First-principles data

optB88-vdW predicts that iron nitride (Fe2N) in P-31m, #162 (remark: doubtful: it includes the strain energy of another functional's geometry) has a formation energy of -0.15 eV/atom. As measured, Fe2N (phase not stated) has a formation enthalpy of -3.8 kJ/mol (298 K).
PBE+U predicts that Zn2CrFe3O8 in R-3m has a largest spin moment on one atom of 4.290 μB.
PBEsol predicts that intermetallic Hf4AgCu in C2/m, #12 has a shortest distance from Cu to its first shell of neighbours of 2.844 Å and a longest distance from Cu to its first shell of neighbours of 3.175 Å.
PBE predicts that B2 AlRu in Pm-3m has a density of states within about 0.2 eV of the Fermi level of 0.805 states/eV per atom and a mean Fermi velocity of 5.485 10⁵ m/s.